Calculated properties

When melt-quenched amorphous lanthanum silicon oxynitride (Si/(La+Si) = 0.5, N/(N+O) = 0.16) is calculated with r2SCAN (remark: a learned potential made the glass), the form. energy is -3.031 eV/atom. We ran r2SCAN on melt-quenched amorphous lanthanum silicon oxynitride (Si/(La+Si) = 0.36, N/(N+O) = 0.3) (remark: a learned potential made the glass) and found that its form. energy is -2.823 eV/atom.